Computed values

Task: estimate the GGA-PBEsol result for scandium bismuth gallium oxide (ScBiGa$_{2}$O$_{6}$) (space group R3).
Answer: Debye temperature Θ$_{D}$ from the average sound velocity 448.3 K